crystal & space group & theory & ΔE vs. FCC [meV atom⁻¹] \\
\hline
Xe & P63/mmc, no. 194 & HSE06+D3 & 0.06 \\